First-principles data

Within rev-vdW-DF2//r2SCAN+rVV10, the reaction O-H* + MoO2Cl2 → O-MoO2Cl* + HCl at a full inhibitor layer of butylphosphonic acid (bound by BuPO3H2 + OH* → PC4H10O3* + H2O; 3.3 per nm²) on OH-terminated amorphous HfO2 (6.7 OH nm⁻²) (lateral cell area: 1.19 nm²) (remark: not checked against measurements; one patch of a glass that a learned potential made) is found to have a ΔETS (vs. separated reactants) of 0.36 eV, a transition-state energy relative to the adsorbed state of 0.87 eV, a ΔETS, inhibited minus uninhibited surface, each at its best site of 1.16 eV, an E(adsorbed products) − E(separated reactants) of 0.21 eV and an overall reaction energy, separated reactants to separated products of 0.21 eV.

Within rev-vdW-DF2//r2SCAN+rVV10, the reaction Ru(tmm)(CO)3 → C7H5O3Ru* + H* (by C-H scission, and then H2O leaves to the gas; Ru(tmm)(CO)3 = tricarbonyl(trimethylenemethane)ruthenium) at a full inhibitor layer of acetylacetone (enol) (bound by Hacac + OH* → C5H7O2* + H2O; 2.8 per nm²), less one molecule per cell, on wz-CoO(0001) with 5.7 bridging OH nm⁻², as a model of the native oxide on cobalt (lateral cell area: 1.40 nm²) (remark: not checked against measurements; an unconfirmed saddle; other bonds change too; this method nearly closes the oxide's gap) is found to have a ΔETS (vs. separated reactants) of 0.20 eV, a transition-state energy relative to the adsorbed state of 0.68 eV and a ΔETS, inhibited minus uninhibited surface, each at its best site of -0.13 eV.

The reaction [C6H17N2Si]* + HfCl4 → Cl* + [C6H17N2Si]HfCl3* at a full inhibitor layer of bis(dimethylamino)dimethylsilane (bound by SiMe2(NMe2)2 → SiC6H17N2* + ½ H2; 2.0 per nm²) on clean Mo(110) surface (lateral cell area: 1.54 nm²) was studied in r2SCAN+rVV10 (remark: not checked against measurements; an unconfirmed saddle), where its ΔETS (vs. separated reactants) equals 0.22 eV and its transition-state energy relative to the adsorbed state equals 0.73 eV.

The reaction Si-OH + H2O → Si-OH + H2O of one molecule with one Si-OH bond in a-SiO2 with OH:Si = 1:6 (Si36O75H6 cell) (at one 1.62 Å bond selected for low product energy, attacked Si coordinated by 4 O, leaving O by 1 H and 1 Si, Si–O–H angle 116°) was studied in PBE0-D3(BJ) on r2SCAN+rVV10 geometries (remark: barely checked against measurements; the glass is a bond-switching model; probably about 0.2 eV too low, to judge by coupled cluster on molecules; leaves out any barrier to the bond's final parting), where its energy of the transition state with respect to the separated reactants (free molecule and glass) equals 0.97 eV and its Ea (from the molecule's lowest state next to the bond) equals 0.94 eV.

The reaction Ru(tmm)(CO)3 → C7H5O3Ru* + H* (by C-H scission; Ru(tmm)(CO)3 = tricarbonyl(trimethylenemethane)ruthenium) at a full inhibitor layer of isopropanol (bound by iPrOH → C3H7O* + ½ H2; 3.8 per nm²) on bare Ru(0001) (1.57 nm² cell) was studied in optB88-vdW//r2SCAN+rVV10 (remark: not checked against measurements), where its ΔETS (vs. separated reactants) equals 0.70 eV, its transition-state energy relative to the adsorbed state equals 1.29 eV, its ΔETS, inhibited minus uninhibited surface, each at its best site equals 3.42 eV and its E(adsorbed products) − E(separated reactants) equals -0.03 eV.

Within rev-vdW-DF2//r2SCAN+rVV10, the reaction butanal → C4H7O* + H* (as an enolate) on hydroxylated m-ZrO2(-111) with 4.5 bridging OH/nm² (lateral cell area: 1.33 nm²) (remark: r2SCAN+rVV10 missed its lab check on barriers) is found to have a ΔETS (vs. separated reactants) of -0.52 eV.

The reaction N-H* + HfCp(NMe2)3 → N-Hf(C5H5)(NMe2)2* + HNMe2 (HfCp(NMe2)3 = (cyclopentadienyl)tris(dimethylamido)hafnium) at a full inhibitor layer of pivalic acid (bound by tBuCOOH + NH2* → C5H9O2* + NH3; 3.4 per nm²), less one molecule per cell, on amorphous Si3N4 with 4.3 NH2 and 4.3 NH per nm² (1.16 nm² cell) was studied in r2SCAN+rVV10 (remark: not checked against measurements; from a constrained structure, not a true saddle; its edge-sharing tetrahedra may be unusually reactive; one patch of a glass that a learned potential made; the slab has a lower form), where its ΔETS (vs. separated reactants) equals 3.05 eV, its transition-state energy relative to the adsorbed state equals 3.87 eV and its ΔETS, inhibited minus uninhibited surface, each at its best site equals 3.53 eV.

The reaction Si-O + NH3 → Si-NH2 + H-O of one molecule with one Si-O bond in SiO2 with an amorphous structure (for one representative 1.63 Å Si–O bond, attacked Si coordinated by 4 O, leaving O by 2 Si, Si–O–Si angle 125°) was studied in rev-vdW-DF2 on r2SCAN+rVV10 geometries (remark: barely checked against measurements; a learned potential made the glass; probably about 0.2 eV too low, to judge by coupled cluster on molecules), where its energy of the transition state with respect to the separated reactants (free molecule and glass) equals 1.70 eV and its Ea (from the molecule's lowest state next to the bond) equals 1.89 eV.

Within rev-vdW-DF2//r2SCAN+rVV10, the reaction [C4H9O3P]H* + MoCl5 → [C4H9O3P]MoCl4* + HCl at a full inhibitor layer of butylphosphonic acid (bound by BuPO3H2 + OH* → PC4H10O3* + H2O; 5.6 per nm²) on Cu2O(100) with 5.6 bridging OH per nm² (a model of copper's native oxide) (1.43 nm² cell) (remark: not checked against measurements; from a constrained structure, not a true saddle) is found to have a ΔETS (vs. separated reactants) of 4.59 eV.

The reaction Al-N + NH3 → Al-NH2 + H-N of one molecule with one Al-N bond in amorphous AlN (at one 2.06 Å bond picked for a low transition state, with the attacked Al bonded to 5 N, and the leaving N to 4 Al at angles of 99°, 116° and 137° to the bond) was studied in rev-vdW-DF2 on r2SCAN+rVV10 geometries (remark: barely checked against measurements; a learned potential made the glass; other bonds change too; probably about 0.2 eV too low, to judge by coupled cluster on molecules; the search is unsure in glasses with a metal), where its energy of the transition state with respect to the separated reactants (free molecule and glass) equals 0.85 eV.

Within r2SCAN+rVV10, the reaction HfCp(NMe2)3 → C11H22HfN3* + H* (by C-H scission; HfCp(NMe2)3 = (cyclopentadienyl)tris(dimethylamido)hafnium) at a full inhibitor layer of benzenethiol (bound by PhSH → C6H5S* + ½ H2; 5.4 per nm²), less one molecule per cell, on bare Cu(111) (1.48 nm² cell) (remark: not checked against measurements; a higher saddle may lie on the way; a surface atom is drawn up, over an unknown barrier; an unconfirmed saddle) is found to have a ΔETS (vs. separated reactants) of 2.37 eV, a transition-state energy relative to the adsorbed state of 3.06 eV and a ΔETS, inhibited minus uninhibited surface, each at its best site of 3.01 eV.

The reaction [C2H5O]* + MoCl5 → Cl* + [C2H5O]MoCl4 at a full inhibitor layer of ethanol (bound by EtOH + OH* → C2H5O* + H2O; 3.4 per nm²), less one molecule per cell, on amorphous MoO3 with 4.1 OH per nm² (a model of molybdenum's native oxide) (1.46 nm² cell) was studied in HSE06-D3(BJ)//r2SCAN+rVV10 (remark: not checked against measurements; one patch of a glass that a learned potential made), where its ΔETS (vs. separated reactants) equals -0.78 eV, its transition-state energy relative to the adsorbed state equals 0.55 eV and its overall reaction energy, separated reactants to separated products equals -0.30 eV.

The reaction Hf(OiPr)4 → C12H27HfO4* + H* (by C-H scission; Hf(OiPr)4 = tetraisopropoxohafnium) at a full inhibitor layer of acetic acid (bound by AcOH → C2H3O2* + ½ H2; 7.4 per nm²) on clean W(110) surface (lateral cell area: 1.48 nm²) was studied in r2SCAN+rVV10 (remark: not checked against measurements; from a constrained structure, not a true saddle; the inhibitors move aside, over an unknown barrier), where its ΔETS (vs. separated reactants) equals 3.34 eV, its transition-state energy relative to the adsorbed state equals 4.24 eV and its ΔETS, inhibited minus uninhibited surface, each at its best site equals 6.70 eV.

Within r2SCAN+rVV10, the reaction Si-Si + HF → Si-F + H-Si of one molecule with one Si-Si bond in hydrogenated amorphous silicon carbide (SiC:H) with 42% H (modelled as Si40C44H60) (at one 2.49 Å bond picked for a low product, with the attacked Si bonded to 1 H, 2 C and 1 Si, and the leaving Si to 3 C and 1 Si at angles of 98°, 107° and 135° to the bond) (remark: barely checked against measurements; the glass is a bond-switching model; probably about 0.2 eV too low, to judge by coupled cluster on molecules) is found to have an energy of the transition state with respect to the separated reactants (free molecule and glass) of 1.59 eV and an Ea (from the molecule's lowest state next to the bond) of 1.96 eV.

The reaction Mo(cht)(CO)3 → C10H7MoO3* + H* (by C-H scission, on the surface's metal atoms; Mo(cht)(CO)3 = tricarbonyl(cycloheptatriene)molybdenum) at a full inhibitor layer of butanal (bound by butanal → C4H7O* + ½ H2; 5.6 per nm²) on clean TiN(100) (lateral cell area: 1.78 nm²) was studied in optB88-vdW//r2SCAN+rVV10 (remark: not checked against measurements; a higher saddle may lie on the way), where its ΔETS (vs. separated reactants) equals 3.12 eV and its ΔETS, inhibited minus uninhibited surface, each at its best site equals 3.58 eV.

The reaction Al-O + H2O → Al-OH + H-O of one molecule with one Al-O bond in amorphous Al2SiO5 (at one 1.8 Å bond picked as typical, with the attacked Al bonded to 4 O, and the leaving O to 3 Al at angles of 123° and 127° to the bond) was studied in rev-vdW-DF2 on r2SCAN+rVV10 geometries (remark: barely checked against measurements; a learned potential made the glass; other bonds change too; probably about 0.2 eV too low, to judge by coupled cluster on molecules; the search is unsure in glasses with a metal; the attacked bond doesn't fully break), where its energy of the transition state with respect to the separated reactants (free molecule and glass) equals 1.82 eV and its Ea (from the molecule's lowest state next to the bond) equals 0.94 eV.

Within optB88-vdW//r2SCAN+rVV10, the reaction OH* + benzotriazole → C6H4N3* + H2O on OH-terminated amorphous Al2O3 (7.2 OH nm⁻²) (lateral cell area: 1.11 nm²) (remark: r2SCAN+rVV10 missed its lab check on barriers; a higher saddle may lie on the way; one patch of a glass that a learned potential made; other bonds change too; the slab has a lower form) is found to have a ΔETS (vs. separated reactants) of -0.95 eV.

Within optB88-vdW//r2SCAN+rVV10, the reaction O-H* + Ti(NMe2)4 → O-Ti(NMe2)3* + HNMe2 (Ti(NMe2)4 = tetrakis(dimethylamido)titanium) at a full inhibitor layer of aniline (bound by aniline + OH* → C6H6N* + H2O; 2.7 per nm²) on OH-terminated amorphous TiO2 (4.1 OH nm⁻²) (lateral cell area: 1.46 nm²) (remark: not checked against measurements; one patch of a glass that a learned potential made; the top may be a constrained point on the way into the layer) is found to have a ΔETS (vs. separated reactants) of -0.90 eV and a transition-state energy relative to the adsorbed state of 0.63 eV.

Within r2SCAN on r2SCAN+rVV10 geometries, the reaction Si-CH3 + H2S → Si-SH + CH4 of one molecule with one Si-CH3 bond in organosilicate glass (SiCOH) with two methyl groups to three Si (modelled as Si27C18O45H54) (lowest found in a search over such bonds) (remark: barely checked against measurements; the glass is a bond-switching model; probably about 0.2 eV too low, to judge by coupled cluster on molecules) is found to have an energy of the transition state with respect to the separated reactants (free molecule and glass) of 2.27 eV.

Within rev-vdW-DF2//r2SCAN+rVV10, the reaction Si-H* + RuO4 → Si-(RuO4·H)* on H/Si(100)-(2×1) at one H per dimer atom (lateral cell area: 1.18 nm²) (remark: r2SCAN+rVV10 missed its lab check on barriers; a lower path may exist) is found to have a ΔETS (vs. separated reactants) of -0.26 eV.

Within optB88-vdW//r2SCAN+rVV10, the reaction MoCl5 → MoCl4* + Cl* on bare Pt(111) (1.07 nm² cell) (remark: r2SCAN+rVV10 missed its lab check on barriers; its electronic state is in doubt) is found to have a ΔETS (vs. separated reactants) of -2.35 eV.

Within HSE06-D3(BJ)//r2SCAN+rVV10, the reaction SiH2(g) + H* → SiH3* (insertion in a surface bond) at a surface C atom at a step's edge on vicinal 4H-SiC(0001) surface with bilayer steps and H termination (2.62 nm² slab cell) (remark: not checked against measurements; a barrierless path may exist; a structure isn't fully relaxed) is found to have a relative energy of the transition state (zero = separated reactants) of 0.29 eV.

Within r2SCAN+rVV10, the reaction [C2H6N]* + Ru(tmm)(CO)3 → [C2H6N]Ru(tmm)(CO)2* + CO (Ru(tmm)(CO)3 = tricarbonyl(trimethylenemethane)ruthenium) at a full inhibitor layer of bis(dimethylamino)dimethylsilane (bound by SiMe2(NMe2)2 → SiC4H12N* + C2H6N*; 1.3 per nm²) on bare C54 TiSi2(001) surface (lateral cell area: 1.57 nm²) (remark: not checked against measurements; a higher saddle may lie on the way; from a constrained structure, not a true saddle; the constraint may raise the top; the slab has a lower form; the true top may be higher) is found to have a ΔETS (vs. separated reactants) of 2.45 eV and a transition-state energy relative to the adsorbed state of 3.61 eV.

The reaction PH3(g) → PH2* + H* (dissociative adsorption) at the two atoms of one dimer (bare Ge and bare Ge) on clean Si(001)-2×1 (2.36 nm² cell) was studied in r2SCAN+rVV10 (remark: this method missed its lab check on barriers), where its relative energy of the transition state (zero = separated reactants) equals -0.24 eV and its reverse barrier equals 1.42 eV.